Task: estimate the HSE06 hybrid DFT result for triclinic ordered Ga₁.₇₅Al₀.₂₅O₃ in P1̄, No. 2 (remark: or more).
Answer: least vertical distance from the electrons' band to the next, near its edge, in HSE06 3 eV